* La2WTe6O18 (#158): r2SCAN+rVV10 energy separation between the two highest valence bands 0.00 eV